DFT results

| Formula | System | Method | Remark | Result |
|---|---|---|---|---|
| N interstitial near the amorphous HfO2/amorphous InGaZn4O7 interface | 0.6 Å into the amorphous HfO2 from interface 2, bonded to 3 O at charge +5, bonded to 1 Hf + 1 In + 1 O + 1 Zn at charge -1 | TASK | one site in one model; includes a wider rearrangement of the stack; the defect moves or rebonds away from this site; not converged with the cell's size; its depth differs with its charge; the same calculation in HSE06 missed its lab check | +2/-1 trap level above the valence band edge of amorphous InGaZn4O7 1.52 eV |
| N replacing O, plus added H, near the interface of an amorphous Al2O3 layer on amorphous InGaZn4O7 | depth in a-Al2O3 = 0.3 Å, relative to interface 1 | HSE | one site in one model; includes a wider rearrangement of the stack; this method missed its lab check | +3/0 trap level above the valence band edge of amorphous InGaZn4O7 1.01 eV |